Simulation summary

A surface Ti atom (bonded to 3 N, and to 2 O of the adsorbate; 0.1 Å above the adsorbate-free surface's top heavy atom) beside reacted RuO4 (split into Ru (on Ti) and 4 × O (on Ti)) on bare TiN(111), ending in Ti (surface coverage 1.08 nm⁻²) was studied in r²SCAN+rVV10 (remark: other products may be lower), where its smallest bonded Ti–N distance equals 2.07 Å, its largest bonded Ti–N distance equals 2.16 Å, its shortest surface–adsorbate Ti–O distance equals 1.97 Å and its longest surface–adsorbate Ti–O bond equals 1.98 Å.